Calculated properties

r2SCAN+rVV10 predicts that the reaction As-As + H2O → As-OH + H-As of one molecule with one As-As bond in amorphous As2Se3 (at one 2.55 Å bond picked as typical, with the attacked As bonded to 2 Se and 1 As, and the leaving As to 2 Se and 1 As at angles of 101° and 103° to the bond, before the molecule comes) (remark: a learned potential made the glass) has a Bader charge on As at the site of attack of 0.38 e and a net Bader charge on the departing As of 0.30 e.